Simulation summary

Crystal; Space group; System; Functional; Remark; Effective mass of electrons [m₀]; experiment
cinnabar (HgS); P3₂21; 0.5 GPa; r2SCAN+D3(BJ); -; 0.57; HgS (sphalerite, F-43m) at ambient pressure: electron mass 0.045 m_e
Zn₃Mg₃S₂Se₄; P3m1; 2 GPa; DFT-PBEsol; -; 0.16; -
C₁₃H₆S₁₂; P1̄; 0.5 GPa; r2SCAN+D4; -; 2.18; -
ZrS₃; Cmcm; 4.5 GPa; HSE06+D3; -; 0.72; -
CTe2; P42/mnm; -; vdW-DF-cx; -; 0.62; -
Zn₂Pb₂S₃Te; Amm2; with the lattice vectors of Pb₂Cd₂S₃Te; DFT-HSE06; -; 0.57; -
H₂CdF₄; C2/m; 7.5 GPa; DFT-HSE06; -; 0.49; -
MgAt₂; I4̄2d; -; DFT-PBEsol; -; 0.19; -
Li4Nb4SO7; Cm; +2.25% biaxial strain in the (001) plane; DFT-PBEsol; doubtful; 2.85; -
NaAu3TiTe4; P-43m; -; rMS-RPBEl; -; 0.25; -
TiPbZnMgO₆; R3; -; DFT (LDA); -; 0.46; -
Mn₂CdO₄; Imma; -; DFT-r2SCAN; doubtful; 0.69; -
3C-SiC; F4̄3m; biaxially strained by -1% in the (111) plane; AM05; -; 0.28; unstrained SiC (3C, F-43m): electron mass 0.32 m_e (conductivity)
Ti₂Ba₃O₇; Imm2; -; DFT-PBEsol; -; 0.77; -
Ga₂AuAgSe₄; I4̄; -; DFT-r2SCAN; doubtful: the gap is so narrow that the bands may be inverted; 0.04; -
ZnAl4As4Se; R3m; -; MS2; -; 0.35; -
chalcopyrite MgSiN2; I-42d; +2.4% biaxial strain in the (001) plane, other dimensions held; DFT-PBEsol; -; 0.43; -
SnMgSeTe; P6₃mc; with the lattice vectors of CdSnSeTe; HLE17; -; 0.48; -
Ba₄AsTe₂I; I4/mmm; -; DFT-HSE06; -; 0.36; -
KAsSn₂O₆; Amm2; 6 GPa; DFT-r2SCAN; -; 0.41; -
Cd2Sn2SiO8; C2/m; at 7.5 GPa; DFT-PBEsol; -; 0.23; -
GeF₄; C2/c; biaxially strained by +2% in the (010) plane; vdW-DF-cx; -; 1.01; -
C₂₈H₁₄O₆; P2₁/c; -; HSE06+D3(BJ); -; 2.52; -
Sn₆H₁₆O₄P₂; P1̄; biaxially strained by +1.5% in the (100) plane; HSE06+D3; -; 0.60; -